Simulation summary

| Formula | Symmetry | Functional | Remark | Result |
|---|---|---|---|---|
| MnPd$_{11}$ | Immm | DFT (PBEsol) | not the ground state | density of electronic states g(E) within roughly 0.4 eV on either side of the Fermi level 1.456 states/eV per atom; spin polarisation in the vicinity of the Fermi level 9.02 %; Hill shear modulus 60.19 GPa; aggregate Young's modulus Y (VRH) 163.8 GPa; maximum spin magnetic moment on a single atom 3.879 μB; Hill-averaged Poisson ratio 0.361 |
| Sr$_3$Sc$_2$HfO$_9$ | P-3m1 | MACE-MPA-0 (machine-learned potential) | - | enthalpy of formation -3.12 eV atom⁻¹ |